{"compound": "RaBa2(O2)3", "space_group": "I4/mmm", "method": "r2SCAN", "remark": "the crystal is unstable", "O2 release energy [eV per molecule]": 1.43}
{"compound": "Li3B13N14", "space_group": "Pm", "method": "r²SCANh", "enthalpy of formation [eV/atom]": -1.26}
{"compound": "LiV2F6", "space_group": "P42/mnm", "method": "r²SCAN+U+rVV10", "density ρ [g/cm^3]": 3.71, "decomposition energy ΔEd (compound minus competing phases) [meV atom⁻¹]": -22, "density of states at the Fermi level [per eV per atom]": 0.25}
{"compound": "SrCeN2", "space_group": "Pmm2", "method": "HSE06", "calculated VBM–CBM gap [eV]": 0.65}
{"compound": "V2SiO4", "space_group": "Fd-3m", "system": "gap: HSE06, wavelength: 589, thickness: 500", "method": "r²SCAN+U with independent particles and HSE06's gap, at long wavelengths", "static refractive index in the independent-particle approximation": 2.05, "static birefringence Δn (IPA)": 0.008}
{"compound": "Ti2IrH2", "space_group": "I4/mmm", "method": "rev-vdW-DF2", "enthalpy of formation [eV/atom]": -0.67}
{"compound": "Cs2PdI3Br3", "space_group": "P4/mmm", "method": "HSE06", "calculated minimum direct band gap [eV]": 0.50}
{"compound": "Lu5Os7Ge6", "space_group": "Amm2", "method": "r2SCAN", "density ρ [g/cm^3]": 14.50, "decomposition energy ΔEd (compound minus competing phases) [meV atom⁻¹]": 104, "cohesion energy [eV/atom]": 6.08, "density of states at the Fermi level [per eV per atom]": 0.41}
{"compound": "Fe2Ir2Al", "space_group": "I4/mmm", "method": "r2SCAN", "density ρ [g/cm^3]": 13.14, "decomposition energy ΔEd (compound minus competing phases) [meV atom⁻¹]": 4, "cohesion energy [eV/atom]": 5.95, "density of states at the Fermi level [per eV per atom]": 0.30}
{"compound": "Am3Ga4Al5", "space_group": "P4/mmm", "method": "PBE", "net spin moment [Bohr magnetons per atom]": 0.00}
{"compound": "Sr2Mn3AsP3", "space_group": "Imm2", "method": "r2SCAN", "largest atomic magnetic moment [μB]": 3.67, "Js [T]": 0.00, "E(lowest non-FM order) − E(FM) [meV per magnetic atom]": -486}
{"compound": "Mn2CoSn3", "space_group": "Cmmm", "method": "r2SCAN", "net spin moment [Bohr magnetons per atom]": 1.34}
{"compound": "VTc(SO4)3", "space_group": "R3", "method": "r2SCAN", "largest atomic magnetic moment [μB]": 1.86, "Js [T]": 0.00, "spin polarization ratio at the Fermi energy (absolute value) [%]": 100}
{"compound": "NaLi3(SO4)2", "space_group": "P-3", "method": "HSE06", "volume per atom [Å^3/atom]": 10.7}
{"compound": "LiGaSi2O6", "space_group": "C2", "system": "temperature: 800", "method": "PET-MAD, by classical dynamics at 300 K", "linear thermal expansivity at 300 K by molecular dynamics using a universal machine-learned force field [ppm/°C]": 0.0}
{"compound": "CaB2C2", "space_group": "I4/mcm", "method": "r2SCAN", "net spin moment [Bohr magnetons per atom]": 0.00}
{"compound": "CsNaCdO2", "space_group": "C2/c", "method": "r2SCAN", "high-frequency dielectric constant ε∞ (r2SCAN)": 3.65}
{"compound": "TiNb6C", "space_group": "I4/mmm", "method": "r²SCAN+rVV10", "net spin moment [Bohr magnetons per atom]": 0.00}
{"compound": "gamma-GaSe", "space_group": "R3m", "method": "rev-vdW-DF2", "enthalpy of formation [eV/atom]": -0.56, "lab value": "GaSe (phase not stated): formation enthalpy -38 kcal/mol (298 K)"}
{"compound": "Hf(HPO3)2", "space_group": "P-3m1", "method": "r²SCAN+rVV10", "volume per atom [Å^3/atom]": 12.2}
{"compound": "double perovskite Ba2NiMoO6", "method": "HSE06", "calculated VBM–CBM gap [eV]": 3.76}
{"compound": "RbAuF4", "space_group": "I4/mcm", "method": "DD-r²SCANH with spin-orbit coupling", "DD-r2SCANH minimum direct gap minus fundamental gap [eV]": 0.00}
{"compound": "BaClF", "space_group": "Pnma", "method": "the Bethe-Salpeter equation (on r²SCAN's bands)", "S1 exciton binding energy (BSE) [eV]": 0.801, "energy of the first bright exciton relative to the lowest singlet exciton [meV]": 340, "energy difference ΔE between the first non-dark singlet state and the lowest singlet state [meV]": 340, "ΔEST [meV]": 60.0}
{"compound": "Sr(N3)2", "space_group": "Fddd", "system": "compare: mixture", "method": "PBEsol", "V_PBEsol [Å^3/atom]": 14.66, "E_f (PBEsol) [eV/atom]": -0.268, "lab value": "formation enthalpy 8.8 kJ/mol (298 K)"}